Calculated properties

1. ZnNiAs in P4/nmm: AM05 (remark: doubtful: it includes the strain energy of another functional's geometry) energy per atom referenced to the F$\bar{4}$3m structure -51.69 meV atom⁻¹